Computed values

YTi17Ir18 (space group #123) by r²SCAN -> average volume per atom 15.1 Å³ per atom
InTa6C3Se6 (space group #157) by r²SCAN -> average volume per atom 19.6 Å³ per atom
KMnS2 (space group #2) by r²SCAN -> average volume per atom 22.0 Å³ per atom
Cs6Mg5RuBr18 (space group P-31m) by r2SCAN+rVV10 -> average volume per atom 31.4 Å³ per atom
Ba6VMo5O24 (space group #2), NSP calculation by r2SCAN+U -> average volume per atom 16.7 Å³ per atom
Rb2MgHfO2F4 (space group #123) by r²SCAN -> average volume per atom 14.1 Å³ per atom
W7As2 (space group #139) by r²SCAN -> average volume per atom 16.9 Å³ per atom
Ni5Pd7 (space group #12) by r²SCAN -> average volume per atom 13.4 Å³ per atom
Ga2ZrSe4 (space group #156) by HSEsol -> average volume per atom 25.5 Å³ per atom
Pd2CuAg (space group #123) by r²SCAN -> average volume per atom 14.7 Å³ per atom
TiReB3 (space group Cmcm) by GGA-PBEsol -> average volume per atom 8.9 Å³ per atom
Sn3Se4S (space group #12) by r2SCAN+rVV10 -> average volume per atom 31.6 Å³ per atom